Calculated properties

ωB97M-V//r2SCAN+rVV10 with a CCSD(T) cluster correction predicts that the etch step (*O)2(*S)SiF + HF(g) + NH3(g) → (*O)(*S)SiF2 + *OH + NH3(g) (HF breaking the Si-O back bond, with NH3 as the proton's relay; S in place of one of the site's O neighbours) on α-cristobalite SiO2(101) with 4.9 single Si-OH groups per nm² (periodic surface cell, 1.63 nm² in area) (remark: not checked against measurements; a proton is already shared or passed in the adsorbed state) has a co-adsorption energy of both molecules before reaction (negative if bound) of -1.43 eV.